{"compound": "Cs4PoS", "space_group": "P4/mmm", "method": "r2SCAN+rVV10", "energy offset between the first and second valence bands [eV]": 0.00}